Computed values

Q: What does r2SCAN+rVV10 give for the reaction Si-H* + SiMe3(NMe2) → Si-NMe2* + SiHMe3 (SiMe3(NMe2) = (dimethylamino)trimethylsilane) on β-Si₃N₄(0001) surface terminated with 6.0 Si-H and 6.0 NH groups per nm² (slab cell with a surface area of 1.50 nm²) (remark: not checked against measurements)?
A: The ΔE_rxn (separated reactants → adsorbed products) is -0.60 eV, the E(separated products) − E(separated reactants) is -0.19 eV and the reaction energy for desorption of the gaseous product is 0.41 eV.